{"formula": "Y₂Pd", "sg": "I4/mmm, tetragonal", "xc": "r2SCAN", "reflectivity at 450 nm [%]": 47, "reflectivity at 550 nm [%]": 53, "reflectivity at 633 nm [%]": 56, "reflectivity at 650 nm [%]": 57}
{"formula": "ZrCuIn₂", "sg": "P4/mmm, tetragonal", "xc": "r2SCAN", "interband part of Im ε(ω) at a photon energy of 3 eV": 15, "interband part of Im ε(ω) at a photon energy of 5 eV": 13}